Simulation summary

compound; symmetry; system; functional; remark; result
Aurivillius-phase SrBi₂Ta₂O₉; #36; Pt in an interstitial position; r2SCAN with HSE06 band edges; "a lower state may be missing; such peaks were too low in GaN"; emission peak energy for radiative electron capture in charge state +4 1.72 eV
YAl3N4; Cm; Ag on Al's site, an ordered alloy, on the 2a site with 4 N neighbours at a mean 1.96 Å; r2SCAN with HSE06 band edges; such peaks were too low in GaN; emission peak energy for radiative electron capture in charge state -1 1.60 eV
indium aluminum arsenide (In₃AlAs₄); #215; Pt-on-Al substitution, alloy with ordered site occupancies; r2SCAN+rVV10 with HSE06 band edges; "a lower state may be missing; such peaks were too low in GaN"; emission peak energy for radiative electron capture in charge state +1 0.53 eV
lead zirconium titanium oxide (Pb₂ZrTiO₆); #160; Fe-on-Zr substitution; r2SCAN with HSE06 band edges; "such peaks were too low in GaN; this method missed its lab check on levels"; peak emission energy Eem for hole capture at charge -2 (if radiative) 1.95 eV
MgZn3Se4; P-43m; Sn on Zn's site, an ordered alloy; r2SCAN with HSE06 band edges; such peaks were too low in GaN; emission peak energy for radiative electron capture in charge state +2 0.86 eV
BN; F-43m; Mn on B's site; r2SCAN with HSE06 band edges; "such peaks were too low in GaN; this method missed its lab check on levels"; emission peak energy for radiative electron capture in charge state +1 3.09 eV
Ge4 S3 Se1; #2; Ti-on-Ge substitution, atomically ordered alloy, substitution at the 2i Wyckoff site, 3 neighbouring S atoms, average site–S distance 2.44 Å; r2SCAN+rVV10 with HSE06 band edges; "such peaks were too low in GaN; this method missed its lab check on levels"; emission peak energy for radiative electron capture in charge state +1 0.78 eV
zinc-blende AlP; F-43m; Pd on Al's site; r2SCAN with HSE06 band edges; such peaks were too low in GaN; peak emission energy Eem for hole capture at charge -1 (if radiative) 1.07 eV
zircon-type HfSiO₄; -; Pt in an interstitial position; r2SCAN with HSE06 band edges; "a lower state may be missing; a charge may not be stable; such peaks were too low in GaN"; emission peak energy for radiative electron capture in charge state +1 2.70 eV
gallium aluminum phosphide (Ga₃AlP₄); #215; Ni-on-Al substitution, alloy with ordered site occupancies; r2SCAN with HSE06 band edges; "such peaks were too low in GaN; this method missed its lab check on levels"; emission peak energy for radiative electron capture in charge state 0 1.19 eV
MgZnSe2; P-4m2; interstitial Cr, an ordered alloy; r2SCAN+rVV10 with HSE06 band edges; "a lower state may be missing; such peaks were too low in GaN"; emission peak energy for radiative electron capture in charge state +2 1.47 eV
α-TeO₂; #92; Pd in an interstitial position; r2SCAN with HSE06 band edges; "a lower state may be missing; such peaks were too low in GaN"; peak emission energy Eem for hole capture at charge 0 (if radiative) 1.05 eV
magnesium cadmium telluride (Mg₃CdTe₄); #215; Rh-on-Cd substitution, alloy with ordered site occupancies; r2SCAN+rVV10 with HSE06 band edges; such peaks were too low in GaN; peak emission energy Eem for hole capture at charge -1 (if radiative) 1.62 eV
alpha-quartz GeO₂; #152; B-on-Ge substitution; r2SCAN with HSE06 band edges + a polaron self-interaction correction; "such peaks were too low in GaN; this method missed its lab check on levels"; emission peak energy for radiative electron capture in charge state 0 1.04 eV
zinc-blende CdS; -; Pt in an interstitial position; r2SCAN with HSE06 band edges; "a lower state may be missing; such peaks were too low in GaN"; emission peak energy for radiative electron capture in charge state +1 0.86 eV
gallium aluminum phosphide (GaAl₃P₄); #215; Ta-on-Ga substitution, alloy with ordered site occupancies; r2SCAN with HSE06 band edges; such peaks were too low in GaN; peak emission energy Eem for hole capture at charge 0 (if radiative) 1.12 eV
Al7BN8; Cm; interstitial Ta, an ordered alloy; r2SCAN with HSE06 band edges; "a lower state may be missing; the guest may have taken a host atom's site; an unsure finite-size correction; such peaks were too low in GaN"; peak emission energy Eem for hole capture at charge +2 (if radiative) 2.02 eV
rhombohedral BaTiO₃; -; Ta-on-Ba substitution; r2SCAN with HSE06 band edges + a polaron self-interaction correction; such peaks were too low in GaN; peak emission energy Eem for hole capture at charge +2 (if radiative) 2.95 eV
normal spinel MgAl₂O₄; -; W-on-Mg substitution; r2SCAN with HSE06 band edges; such peaks were too low in GaN; peak emission energy Eem for hole capture at charge +1 (if radiative) 2.82 eV
zinc-blende CdTe; #216; Pt in an interstitial position; r2SCAN+rVV10 with HSE06 band edges; "a lower state may be missing; such peaks were too low in GaN"; emission peak energy for radiative electron capture in charge state +1 0.95 eV
Al4 As1 Sb3; #215; F-on-Sb substitution, alloy with ordered site occupancies; r2SCAN+rVV10 with HSE06 band edges; such peaks were too low in GaN; emission peak energy for radiative electron capture in charge state +2 0.56 eV